crystal	symmetry	theory	remark	ΔE$_{f}$ [eV atom⁻¹]	expt.
orthorhombic copper cadmium germanium selenide	-	PET-OMat-S (machine-learned potential)	-	-0.3	-
tetragonal ordered Sc$_{2}$Si$_{0.5}$Ge$_{0.5}$O$_{5}$	I$\bar{4}$m2	DFT (LDA)	doubtful: it includes the strain energy of another functional's geometry	-3.3	-
VSeSH	Pm	rev-vdW-DF2	-	-0.7	-
Zn7S4Se3	R3m	DFT (PBEsol)	-	-0.7	-
Au8Sn2SiGeSb4	C2/m	DFT (r2SCAN)	-	0.0	-
tetragonal AgAsMn$_{2}$Te$_{4}$	I$\bar{4}$2m	DFT (r2SCAN)	not the ground state	-0.2	-
Cu4Al3GaTe8	C2	SevenNet-0 (machine-learned potential)	-	-0.4	-
La3LuAl4O12	Im-3m	hybrid DFT (HSE06)	-	-3.4	-
tetragonal LiRuZnZr$_{3}$	I4/mmm	hybrid DFT (HSE06)	-	-0.3	-
orthorhombic ordered In$_{0.8}$Al$_{0.2}$P$_{0.8}$Sb$_{0.2}$	Imm2	DFT (PBEsol)	-	-0.2	-
monoclinic Al$_{2}$As$_{5}$B$_{2}$In	Cm	DFT (r2SCAN)	-	-0.2	-
Na6LaLuAs4	C2/m	OFR2	doubtful: it includes the strain energy of another functional's geometry	-0.8	-
monoclinic CoMn$_{2}$O$_{3}$S$_{3}$	Cm	DFT (r2SCAN)	doubtful: it includes the strain energy of another functional's geometry	-1.0	-
rhombohedral N$_{3}$SiSr$_{3}$	R$\bar{3}$	DFT (r2SCAN)	-	-1.1	-
tetragonal Ag$_{5}$Mg$_{4}$Zr	P4/mmm	hybrid DFT (HSE06)	doubtful: it includes the strain energy of another functional's geometry	-0.2	-
orthorhombic IrLaZn	Pnma	PET-OMAD-S (machine-learned potential)	-	-0.6	-
rhombohedral AuPd$_{3}$Sn$_{6}$	R$\bar{3}$m	rev-vdW-DF2	doubtful: it includes the strain energy of another functional's geometry	-0.2	-
orthorhombic ordered Cd$_{0.8}$Zn$_{0.2}$S	Imm2	PET-OMat-S (machine-learned potential)	-	-0.7	-
Ag5Sn	C2/m	mBEEF	doubtful: it includes the strain energy of another functional's geometry	0.0	-
Rb2MgZnAu2Te4	C222	DFT (PBEsol)	-	-0.6	-
hexagonal Ga$_{6}$LaPt$_{4}$	P$\bar{6}$m2	DFT (PBEsol)	-	-0.8	-
Pt10PbGeP2	I4/mmm	BLYP	doubtful: it includes the strain energy of another functional's geometry	-0.1	-
rhombohedral lanthanum oxide	R$\bar{3}$c	MACE-MPA-0 (machine-learned potential)	-	-3.6	La2O3 (hexagonal, P-3m1): formation enthalpy = -428.7 kcal/mol (298.15 K)
Pb2Si5Ge3O18	Pm	BEEF-vdW	doubtful: it includes the strain energy of another functional's geometry	-2.2	-
tetragonal NbPd$_{12}$Sb$_{2}$Zr	I4/mmm	r2SCAN+SOC	doubtful: it includes the strain energy of another functional's geometry	-0.5	-
tetragonal AgIn$_{3}$P$_{2}$Te$_{2}$	P$\bar{4}$m2	MS-PBEl	-	-0.2	-
monoclinic ordered ZnSn$_{0.75}$Si$_{0.25}$P$_{2}$	C2	DFT (PBEsol)	-	-0.2	-
ZrPd2Al5	I4/mmm	hybrid DFT (HSE06)	doubtful: it includes the strain energy of another functional's geometry	-0.8	-
monoclinic BaCd$_{2}$Cs$_{2}$O$_{4}$	C2/m	rVV10	doubtful: it includes the strain energy of another functional's geometry	-1.6	-
orthorhombic ordered Cs$_{2}$CaCl$_{2}$I$_{0.5}$Br$_{1.5}$	Amm2	DFT (PBEsol)	-	-2.1	-
orthorhombic B$_{2}$NbNi	Pnma	hybrid DFT (HSE06)	doubtful: it includes the strain energy of another functional's geometry	-0.7	-
tetragonal In$_{4}$MgPt	I4/mcm	hybrid DFT (HSE06)	doubtful: it includes the strain energy of another functional's geometry	-0.4	-